Calculated properties

With rev-vdW-DF2, we obtain for Pd-site In in Ba8Pd3Cu (R-3m) (1 out of 6) (remark: doubtful: it includes the strain energy of another functional's geometry) a substitutional energy of 1.33 eV. Calculations on P-site Pb in FePSe (P2_1/c) (1 out of 12) with PBEsol yield a substitutional energy of 2.70 eV. With MACE-MPA-0 (machine-learned potential), we obtain for Sn-site Bi in a sheet of SnTeS4 (1 out of 12) a substitutional energy of 0.71 eV. With PBEsol, we obtain for Rh substituting for V in D022 VAl3 (I4/mmm) (1 in 9) a substitutional energy of -0.59 eV. With PBEsol, we obtain for Au substituting for Ni (next to 8 Ni and 4 Pt) in FePt3Ni12 (Fmmm) (1 in 24) a substitutional energy of 0.66 eV. Calculations on Nb-site In in beta-diniobium carbide (1 out of 18) with HSE06 (remark: doubtful: it includes the strain energy of another functional's geometry) yield a substitutional energy of 3.48 eV. With r²SCAN+D3(BJ), we obtain for As-site S (site 2 of 2) in In2Al3As4Sb (I-4m2) (1 out of 12) (remark: doubtful: it includes the strain energy of another functional's geometry) a substitutional energy of 0.35 eV. Calculations on Nb-site Ta (site 1 of 2) in NbWS4 (Cm) (1 out of 6) with r²SCAN+D3(BJ) yield a substitutional energy of -0.01 eV. Calculations on Y substituting for Cr in A15 Cr3Rh (Pm-3n) (1 in 24) with r2SCAN (remark: doubtful: the cells may differ in a second way, such as a distortion that only some of them made, so their differences needn't come from the stated change) yield a substitutional energy of -4.72 eV. With r2SCAN, we obtain for Nb-site Zr in Ti2NbB4 (Immm) (1 out of 5) a substitutional energy of -0.02 eV. With rev-vdW-DF2, we obtain for Nb-site Ga (site 3 of 3) in BaNb7O9 (P4/mmm) (1 out of 14) (remark: doubtful: it includes the strain energy of another functional's geometry) a substitutional energy of 2.15 eV. Calculations on Se-site I in NiAs-type titanium monoselenide (1 out of 18) with TM (remark: doubtful: it includes the strain energy of another functional's geometry) yield a substitutional energy of 2.20 eV. With PET-OMat-S (machine-learned potential), we obtain for Nb-site Cu in fergusonite yttrium niobate (1 out of 4) a substitutional energy of 11.19 eV. With HSE06, we obtain for Ni-site Co (site 1 of 2) in FePdNi6 (P-6m2) (1 out of 18) (remark: doubtful: it includes the strain energy of another functional's geometry) a substitutional energy of -0.81 eV. With HSE06, we obtain for Ir-site Cu in TaIrNiZn (I-4m2) (1 out of 8) a substitutional energy of 2.40 eV. Calculations on Ge-site Bi in Cu2GeS3 (copper germanium sulfide) (Imm2) (1 out of 5) with optPBE-vdW (remark: doubtful: it includes the strain energy of another functional's geometry) yield a substitutional energy of 0.48 eV.